Simulation summary

Calculations on FeMnBi2O6 [P4/mmm, no. 123] with PBE yield an E_form of -1.19 eV atom⁻¹.

With LDA, we obtain for Ga2CS [P3m1] an electron effective mass m* of 0.38 m_0.

Calculations on Ti4AlSiC2 [Pm] (at 15 GPa) with PBEsol yield a cell length a of 4.606 angstrom, a unit-cell parameter b of 2.931 angstrom, a cell parameter along the c axis of 7.207 angstrom, a calculated density of 4.655 g/cm³, a ⟨d_NN⟩ of 2.117 angstrom and a minimum first-shell distance around C of 2.005 angstrom.

Calculations on Al2GaB2As5 [Imm2, no. 44] (-1% uniaxial strain along [100]) with r2SCAN yield an electron effective mass m* of 0.35 m_0.

With MACE-MPA-0 (machine-learned potential), we obtain for ReNbGe2Si2 [Cm, no. 8] (remark: without LO-TO splitting) a highest Γ-point phonon frequency of 298 cm-1.

Calculations on ordered Sn0.25Si0.625Ge0.125 [P3m1, no. 156] (+1% uniaxial strain along [11-20], other dimensions held) with revTPSS yield a computed band-gap energy of 0.00 eV.

With rSCAN, we obtain for willemite-II Si3N4 [I-43d] a total energy with respect to the P63/m structure of 100.4 meV per atom.

Calculations on hafnium silicate (HfSiO4) [Cmmm, no. 65] with PBEsol yield a hole conductivity effective mass (directional harmonic mean) of 1.648 m_0.

With vdW-DF, we obtain for ZnAgLa [P-6m2, no. 187] (on the lattice of LaAgCu) a density of electronic states g(E) within roughly 0.2 eV on either side of the Fermi level of 0.915 states/eV per atom and a mean magnitude of the group velocity on the Fermi surface of 3.681 10⁵ m/s.

Calculations on PdCoFe [P3m1, no. 156] (+1% uniaxial strain along [0001]) with PBEsol yield a cell volume per atom of 12.4 Å³/atom.

Calculations on β-Y2Si2O7 [C2/m] (-0.75% biaxial strain in the (100) plane) with HSE06@PBE yield a computed band-gap energy of 6.69 eV.

Calculations on ordered Ge0.5Si0.5O2 [I-4, no. 82] with PBE0@PBE yield a computed minimum direct band gap of 7.355 eV.